{"formula": "ordered Ge1.5Si1.5N4", "sg": "No. 5", "case": "Ga(Si) defect (site 2 of 2), 1/6 substitution", "xc": "WC", "M_tot per cell [Bohr magnetons]": 1, "maximum local spin moment [Bohr magnetons]": 0.100}
{"formula": "CoNiTi2O6", "sg": "No. 146", "xc": "r2SCAN", "remark": "not the ground state", "calculated bandgap energy [eV]": 1.41}
{"formula": "MoSSe", "sg": "No. 164", "case": "2D sheet, layer number N = 1", "xc": "LDA", "remark": "doubtful", "CBM depth below vacuum [eV]": 3.71}
{"formula": "HfTiSi4", "sg": "P2/c", "case": "(001) surface, 9.1 Å film", "xc": "PBE", "density of states within about 0.2 eV of the Fermi energy [states/eV per atom]": 0.487}
{"formula": "TaWMo2S8", "sg": "No. 25", "case": "I(S) defect (next to 1 Mo and 2 W), 1/16 substitution", "xc": "r2SCAN+rVV10", "unit-cell edge length a [angstrom]": 3.233, "b-axis length [angstrom]": 12.33, "c-axis lattice parameter [angstrom]": 5.601, "average distance from the impurity site to the 3 nearest atoms [angstrom]": 2.755, "relative change in mean atomic volume [%]": 1.310}
{"formula": "ordered In0.5Al0.25Ga0.25As0.75Sb0.25", "sg": "No. 6", "xc": "r2SCAN", "highest Gamma-point phonon wavenumber of the calculated cell [cm-1]": 337.5, "enthalpy of mixing ΔH_mix from the Amm2 end members In2Ga2As3Sb and In2Al2As3Sb [meV atom⁻¹]": 0.556}
{"formula": "YScInN3", "sg": "No. 107", "case": "Si(N) defect (next to 4 In, 1 Sc and 1 Y), 1/15 substitution", "xc": "r2SCAN", "substitutional energy [eV]": 4.35}
{"formula": "Bi4Sb2Te4S5", "case": "2D sheet", "xc": "LAK", "remark": "doubtful: it includes the strain energy of another functional's geometry", "formation energy per atom [eV per atom]": -0.16}
{"formula": "ordered Sn0.1875Ge0.125Si0.6875", "sg": "No. 8", "xc": "PBE", "unit-cell edge length a [angstrom]": 6.997, "b-axis length [angstrom]": 4.039, "c-axis lattice parameter [angstrom]": 26.63}
{"formula": "MoSi2-type Ti2Pd", "sg": "I4/mmm", "case": "(100) surface, 4.6 Å film", "xc": "AM05", "electron work function [eV]": 3.20}
{"formula": "rammelsbergite (NiAs2)", "sg": "Pnnm", "xc": "PBE", "formation energy per atom [eV per atom]": -0.23}
{"formula": "BiSb3Se4Te2", "case": "neutral Bi-on-Se antisite (site 2 of 4) in a sheet, 20-atom cell", "xc": "PBEsol", "remark": "doubtful: the moment doesn't fit the electron count, so bands are partly filled on this k-mesh", "M_tot per cell [Bohr magnetons]": 0.753, "maximum local spin moment [Bohr magnetons]": 0.084}
{"formula": "Cu3Se2", "sg": "Cm", "xc": "r2SCAN", "remark": "doubtful", "density of states within about 0.4 eV of the Fermi energy [states/eV per atom]": 0.564}
{"formula": "ThCr2Si2-type ScCo2Si2", "case": "Pt(Co) defect, 1/10 substitution", "xc": "PET-OMat-S (machine-learned potential)", "substitutional energy [eV]": -0.36}
{"formula": "CdSiAs2", "sg": "R3m", "case": "(11-20) surface, 8.2 Å film", "xc": "PBEsol", "CBM depth below vacuum [eV]": 4.59, "measured": "CdSiAs2 (chalcopyrite, I-42d): electron affinity = 3.85 eV"}
{"formula": "K2Na3Cl5", "sg": "I4/mmm", "xc": "PET-OMAD-S (machine-learned potential)", "volume [Å³ per atom]": 25.7}